DFT results

| compound | space group | system | functional | DOS near EF (about ±0.2 eV) [states/eV per atom] |
|---|---|---|---|---|
| CoCuAl3(11-20) surface | P3m1 | 6.1 Å thick layer | PBEsol | 0.559 |
| IrPd2NiGe2(001) surface | P-4m2 | 12.7 Å thick layer | optB88-vdW | 0.460 |